Y2Fe2O5F2 [I41/amd]; DFT-r2SCAN; shear elastic modulus: 80 GPa; elastic modulus: 208 GPa
Sr2FeCo2NiP4 [P-4m2], double counting: fixed, bands: pbesol, kelvin: 600; PBEsol+DMFT at 600 K with a fixed double counting, paramagnetic; DMFT-calculated electronic gap of the paramagnet: 0.0 eV; mass enhancement m*/m from DFT+DMFT: 1.59; γ per formula unit (DMFT): 48.4 mJ/(mol K²); maximum single-axis long-lived local moment of the paramagnetic phase from DMFT: 0.83 μB; largest equal-time local moment along one axis in DMFT: 1.89 μB
Mn(O₂)(SO₄)·4H₂O [C2/c, monoclinic]; r2SCAN+U+rVV10; formation energy: -1.18 eV atom⁻¹
Bi₃SbTe₄Se₂ [R-3m, rhombohedral], start: HSE06; G0W0@HSE06 with spin-orbit coupling; G0W0 class margin: 0.03 eV; signed inversion gap at the G0W0 level (negative when bands are inverted): -0.03 eV; lasting inversion energy from one-shot GW: -0.03 eV
Mg3TiO5 [P63/mmc]; DFT-r2SCAN; theoretical density: 3.57 g/cm³; formation energy ΔE_cp relative to the most competing phases: 212 meV/atom; cohesive energy (E_coh): 5.58 eV atom⁻¹
HfVPd₆ intermetallic [Fm-3m, cubic]; DFT-r2SCAN; theoretical energy band gap: 0.00 eV
barium silicide (Ba₆Si) [P-1, triclinic]; DFT-r2SCAN; theoretical density: 3.66 g/cm³; cohesive energy (E_coh): 2.60 eV atom⁻¹; Fermi-level density of states: 0.35 per eV per atom
SrAgAl intermetallic [Ima2, orthorhombic]; DFT-r2SCAN; net spin moment: 0.00 Bohr magnetons per atom
copper gallium oxide (CuGa₃O₆) [P2₁/m, monoclinic]; DFT-r2SCAN; theoretical density: 5.85 g/cm³; formation energy ΔE_cp relative to the most competing phases: 57 meV/atom; cohesive energy (E_coh): 4.61 eV atom⁻¹; Fermi-level density of states: 0.10 per eV per atom
Ta(CN₂)N [C2/m, monoclinic]; r2SCAN+rVV10; net spin moment: 0.00 Bohr magnetons per atom
VCrCo2Si2 [P21/m], (013) surface; DFT-r2SCAN; surface energy σ: 2.49 J m-2
calcium titanium vanadium nitride (Ca₆Ti₅VN₁₂) [Pmm2, orthorhombic], (010) facet; DFT-r2SCAN; surface energy σ: 1.27 J m-2
TiTaBi₂ intermetallic [C2/m, monoclinic]; PET-MAD, harmonic, on a structure that the potential relaxed and DFT didn't; frequency of the softest zone-centre optic mode with a machine-learning interatomic potential (negative when imaginary): 5 1/cm; MLIP highest zone-center phonon frequency without the non-analytical correction: 224 1/cm; lowest phonon frequency at cell-doubling wavevectors from a machine-learning potential (negative if imaginary): 3 1/cm; most negative phonon frequency (MLIP, 0 if no imaginary modes): 0 1/cm; highest phonon frequency from a machine-learned interatomic potential: 227 1/cm; mean phonon frequency ⟨ω⟩ (MLIP): 115 1/cm
Sn₂SbO₆ [C2/c, monoclinic]; r2SCAN+rVV10; formation energy: -1.74 eV atom⁻¹
rubidium beryllium oxide (Rb₂BeO₂) [I4/mmm, tetragonal]; DFT-r2SCAN; net spin moment: 0.00 Bohr magnetons per atom
Ag2BiIO6 [R3]; AFQMC on cohesion (with the RPA's size correction); atomisation energy per atom calculated with AFQMC: 3.10 eV atom⁻¹; relative correlation contribution to the cohesive energy: 77 %
BaRhO3 [Pnma]; DFT-r2SCAN; formation energy: -1.88 eV atom⁻¹
vanadium palladium copper phosphide (VPdCuP₂) [Pnma, orthorhombic]; r2SCAN+rVV10 (remark: the magnetic order is undecided); net spin moment: 0.12 Bohr magnetons per atom
FeAgAl₂ intermetallic [C2/m, monoclinic]; DFT-r2SCAN; net spin moment: 0.00 Bohr magnetons per atom
VTeF [Cmc2₁, orthorhombic]; r2SCAN+rVV10; theoretical density: 5.86 g/cm³; formation energy ΔE_cp relative to the most competing phases: 44 meV/atom; cohesive energy (E_coh): 4.53 eV atom⁻¹; Fermi-level density of states: 0.03 per eV per atom
MnFe₃In₃RhO₁₂ [P6₃/mmc, hexagonal]; r2SCAN+U; bulk modulus B_0: 193 GPa
rhenium iron boride (Re₂FeB) [P6₃/mmc, hexagonal]; DFT-r2SCAN; bulk modulus B_0: 240 GPa
Mn₂ZnAl intermetallic [I4/mmm, tetragonal]; DFT-r2SCAN (remark: the magnetic order is undecided); net spin moment: 1.54 Bohr magnetons per atom
ScGa3O3 [C2/m]; DFT-r2SCAN; volume per atom: 14.2 A^3/atom